Computed values

According to DD-r2SCAN, Y_Ca in fluorite calcium fluoride (spin-polarized, total moment 0 μB at charge state +1 and 1 μB at charge state 0) (remark: one charge is never the lowest (negative U); from an extrapolated curve; such barriers missed their lab check, and real ones can be far lower) has a height of the crossing point above the initial-state minimum in the configuration coordinate diagram, electron capture at q = +1 of 0.01 eV and an E_b (Marcus), electron capture, q = +1 of 0.02 eV.
At the PBEsol ΔSCF on r2SCAN+rVV10 geometries level, an O atom (in CO; bonded to C; one of 2 alike) of reacted Cr(CO)6 (split into C4CrO4 (on Ir), CO2 (with O from the slab, with no bond to the surface) and CO (on Ir)) on Ir(111)-(2×2) with 0.25 ML of O in fcc sites (adsorption density 0.98 nm⁻²) (remark: its lab check passed, but had no case like this; other products may be lower) shows an O 1s binding energy (referenced to the Fermi level, calibrated to one measured line) of 531.94 eV.
According to r2SCAN+rVV10, a Zr monomer on Au(111) (remark: this method missed its lab check on metal adatoms; the adatom is metastable, as it's lower once it enters or rearranges the surface) has an adsorption energy relative to the free atom (negative = bound) of -4.602 eV.
At the RPBE//rev-vdW-DF2 level, the reaction Al(CH2CHCH2)(N(CH3)2)* → Al(N(CH3)2)* + CH2CHCH2* on Al-terminated NiAl(100) shows an activation energy (E_a) relative to the adsorbed reactant state of 0.79 eV.
At the DD-PBE0 on HSE06 geometries level, Ni_i in α-alumina in R-3c (charge -1, spin 1/2, about C1 symmetry, nucleus: Al with 6 O at 1.91 to 2.01 Å and 1 Ni at 2.22 Å, 2.22 Å from the atom with the most spin) (remark: this charge is never the stable one) shows a quadrupole coupling constant C_Q(²⁷Al) of -6.51 MHz and an atomic spin population (Voronoi partitioning) of 0.050 electrons.
At the rev-vdW-DF2 level, the band of the symmetric Mo-F stretch of F bonded to three Mo (one mode per cell) at the reacting site before the step WF5* → WF4* + F* (earlier: WF6 dissociates at its bond to F) on clean Mo(110) (cell covering 1.1 square nanometres) (remark: such values missed their lab check in r2SCAN+rVV10) shows a vibrational frequency in the harmonic approximation of 396 cm⁻¹.
According to a collision-limit estimate on PBE0-D3(BJ), the gas-phase reaction [YMe3]2 → 2 YMe3 (remark: not checked against measurements) has a common logarithm of an upper bound on the high-pressure-limit rate constant in s⁻¹ at 200 °C of -4.4, a common logarithm of an upper bound on the high-pressure-limit rate constant in s⁻¹ at 300 °C of -0.2 and a common logarithm of an upper bound on the high-pressure-limit rate constant in s⁻¹ at 400 °C of 2.8.
According to CCSD(T)//ωB97X-D3(BJ), the gas-phase dissociative ionization e⁻ + AlMe(dmae) → AlMe⁺ + dmae + 2 e⁻ (dmae: 2-dimethylaminoethoxo) (remark: not checked against measurements) has a thermodynamic threshold (T = 0 K) of 12.01 eV.
According to r2SCAN on r2SCAN+rVV10 geometries, a C atom (bonded to 3 H and In; one of 3 alike) of intact adsorbed InMe3 on AlN(10-10), with one NH2 on each top Al and one H on each top N (coverage 1.08 per nm²) has a ground-state Bader charge of C of -0.35 e, a Q_Bader of C (final state, incl. core-hole charge) of -1.20 e, a Bader electron gain ΔN of the adsorbate in response to core ionization (overestimates the transferred charge) of 0.11 and a spread of the C 1s initial-state shifts across like atoms (highest minus lowest) of 0.29 eV.
According to PBEsol, grain boundary diffusion of O in bcc W along the Σ3(111)[1-10] symmetric tilt boundary (remark: the same calculation in r2SCAN missed its lab check) has a barrier to interstitial diffusion of O along [1-10] of 1.61 eV and a barrier to interstitial diffusion of O along [11-2] of 1.61 eV.
At the r2SCAN level, a Zn atom (bonded to 4 O; 2.55 Å from the defect) at an O vacancy (charge +2; the missing O was bonded to 1 Ga and 2 Zn; nearest metals Zn at 2.4 Å, Zn at 2.5 Å, Ga at 3.0 Å, Zn at 3.1 Å and Ga at 3.3 Å) in In-Ga-Zn oxide (amorphous, 1:1:2 metal atomic ratio) (remark: such values missed their lab check; a learned potential made the glass) shows a ⁶⁷Zn quadrupolar coupling constant C_Q of 45.1 MHz and a quadrupolar asymmetry of 0.27.
At the HSE06 level, Al on Si's site next to Ti on Si's site in β-Si3N4 in P63/m (charge 0, spin 1/2, about C1 symmetry, nucleus: Ti with 4 N at 1.83 to 1.89 Å, part of the defect, 4.48 Å from the atom with the most spin) (remark: transition-metal guests' couplings missed their lab check) shows a principal value of A(⁴⁷Ti) with the smallest magnitude of -0.01 MHz, a ⁴⁷Ti hyperfine matrix eigenvalue with the second-largest absolute value of 0.07 MHz, a ⁴⁷Ti principal hyperfine coupling constant (largest in magnitude) of 0.12 MHz and a core-polarization contribution to the ⁴⁷Ti isotropic hyperfine coupling of -0.07 MHz.